Computed values

At the harmonic transition-state theory on RPBE//rev-vdW-DF2 level, the reaction Ru(C6H6)(chd)* → Ru(chd)* + C6H6* on Ru(0001) precovered with 1.3 chd per nm² (1.59 nm² cell, chd: 1,3-cyclohexadiene) (remark: the search may have missed a lower arrangement of the layer; the path may rise further; only an estimate, as no saddle converged; may be too fast, as any rise to the separated fragments isn't counted; the reactant is unbound in this method, so this means little) shows a log10 k_fwd (s⁻¹) at 200 °C of 0.0, a log10 k_fwd (s⁻¹) at 300 °C of 2.2 and a log10 k_fwd (s⁻¹) at 400 °C of 3.8.
At the optB88-vdW//rev-vdW-DF2 level, the dissociation of Al(CH3CH(CH2)CH3)Cl* into AlCl* and CH3CH(CH2)CH3* on Al/Sc-terminated Al3Sc(111) (remark: the same calculation in rev-vdW-DF2 missed its lab check) shows an activation energy (E_a) relative to the adsorbed reactant state of 1.19 eV.
According to HSE06 on r²SCAN geometries, N_O at a c-type screw threading dislocation in hexagonal ZnO (space group #186) (pure screw, b = [0001] along its own line, minimum-energy core found, single defect in a cell 10.4 Å long along the line) (remark: the same calculation in r2SCAN missed its lab check in Si) has a binding energy to the dislocation (positive = attractive) at a Fermi level 0.39 eV above the VBM of 3.67 eV and a binding energy to the dislocation (positive = attractive) at a Fermi level 2.42 eV above the VBM of 0.61 eV.
At the r²SCAN+rVV10 level, wurtzite-type Al0.67Sc0.33N with gallium substituted on 16.7% of the cation sites (no applied stress, one quasirandom Al24Sc16Ga8N48 supercell, single-domain homogeneous reversal by way of the h-BN-type structure) shows a cell volume per cation at the saddle point of 22.24 Å³, an axial ratio c/a at the transition state of 1.275 and a theoretical VBM–CBM gap (at the transition state) of 2.04 eV.
At the r²SCAN+rVV10 level, the reaction O-HfI3* + NH3 → O-HfI2(NH2)* + HI (co-reactant's ligand exchange; following O-H* + HfI4 → O-HfI3* + HI; the grafted Hf is bonded to one O and one OH of the surface) on hydroxylated α-cristobalite SiO2(101) with 4.9 single silanols per nm² (in-plane supercell area 1.63 nm²) shows a Hf-N internuclear distance across the new bond in the optimized product structure of 2.03 Å and a H-O internuclear distance across the new bond in the optimized product structure of 0.98 Å.
At the harmonic transition-state theory on rev-vdW-DF2 level, the H-transfer step from adsorbed AlHBr2 to the Mo(110) surface, AlHBr2* → AlBr2* + H* (remark: this method missed its lab check on barriers) shows a log10 k_fwd (s⁻¹) at 200 °C of 12.6, a log10 k_fwd (s⁻¹) at 300 °C of 12.7, a log10 k_fwd (s⁻¹) at 400 °C of 12.8, a log₁₀(k_−1/s⁻¹), reverse step, per site with θ = 1 for each reacting adsorbate, T = 300 °C of 11.8 and a log10 of the reaction probability per incident gas molecule at 300 °C of 0.0.
At the r2SCAN meta-GGA level, an In atom (bonded to 5 O at 2.04 to 2.40 Å) in a-InGaZnO (In:Ga:Zn = 2:1:2) (non-defective cell, melt-quench realization 4) (remark: such values missed their lab check, which had only other elements; a learned potential made the glass) shows a ¹¹⁵In C_Q of 257 MHz and an asymmetry parameter of the nuclear quadrupole interaction of 0.53.
At the transition-state theory on r²SCAN+rVV10 (no better than guessing on published processes) level, the initial uptake of dichlorobis(cyclopentadienyl)hafnium after the inhibitor bis(dimethylamino)dimethylsilane (100 Pa; a layer with a one-molecule gap in each cell wherever it stays) on clean W(110) surface versus an a-SiO2 surface with 4.1 OH groups per nm² (partial pressure of the precursor: 10 Pa) (remark: this method missed its lab check on sticking probabilities; first steps on ideal surfaces, not a film's selectivity; one patch of a glass that a learned potential made; the reference surface relaxed to a lower form; the slab has a lower form; this approach missed its lab check on selectivity; uptake on SiO2 may be too high; uptake on W(110) may be too high) shows a log10(R_W(110)/R_SiO2) for uptake at 150 °C of 10.7 and a log10(R_W(110)/R_SiO2) for uptake at 250 °C of 9.8.
According to ωB97X-D3(BJ), gaseous Mn(OH)(CO)3⁻ (doublet, anion of: tricarbonyl(hydroxo)manganese) has a zero-point energy of 1.021 eV.
According to r2SCAN meta-GGA, wurtzite ZnO with 8.33% Na and 8.33% Al on the cation sublattice (0 GPa, Zn40Na4Al4O48 quasirandom supercell, single configuration, one polar domain) (remark: the same calculation in r2SCAN+rVV10 missed its lab check) has a 33 component of the piezoelectric strain tensor d of 13.1 pm/V, a 31 component of the piezoelectric strain tensor d of -6.1 pm/V, a 15 component of the piezoelectric strain tensor d of -12.1 pm/V and a thin-film piezoelectric coefficient d33,f along c, substrate-clamped of 6.61 pm/V.
At the DD-r²SCAN level, N on O's site in beta-Ga2O3 (space group C2/m) (on the O site with 3 Ga neighbours at a mean 1.91 Å, net spin 0 μB at charge +3 and 1 μB at charge +2, in a metastable form at charge +3) (remark: one charge is never the lowest (negative U); a lower electronic state was found; such values missed their lab check) shows a full width at half maximum of the emission band at 0 K for electron capture at charge +3 of 0.62 eV.
At the ωB97M-V/SMD//B3LYP-D4 with no outer waters level, the reaction [Mo(H2O)6]³⁺ + NO3⁻ ⇌ [Mo(NO3)(H2O)5]²⁺ + H2O in aqueous solution (ligand, in any protonation state: nitrate) (remark: this method missed its lab check; the method's mean absolute error on like measurements is 8.1 log units) shows a binding constant expressed as log10 K at 25 °C of 3.9 and a ΔG°_rxn(25 °C) of -22.2 kJ/mol.